First-principles data

monoclinic MnNiSi2 (space group P2_1/m) | DFT (r2SCAN) | B0 149 GPa
TiTaMo (space group C2/m) | DFT (r2SCAN) | B0 190 GPa
monoclinic NaHoCl4 (space group P2/c) | r2SCAN+rVV10 | B0 25 GPa
CaSnSe2 (space group R-3m) | r2SCAN+rVV10 | B0 54 GPa
orthorhombic TiVB2 (space group Amm2) | DFT (r2SCAN) | B0 247 GPa
orthorhombic Y2P4O13 (space group C222_1) | DFT (r2SCAN) | B0 76 GPa
YTe2 (space group P4/nmm) | r2SCAN+rVV10 | B0 65 GPa
tetragonal NbZn2Ga (space group P4/mmm) | DFT (r2SCAN) | B0 140 GPa